First-principles data

## NbMo3Se6Te2 (space group P1), Bi substituting for Te (next to 1 Mo and 2 Nb), 1 in 4
HSE06+D3(BJ) results
remark: doubtful: the average over energy may be far from the value at the Fermi level itself, and can even change the other way
density of states within about 0.4 eV of the Fermi level: 0.132 states/eV per atom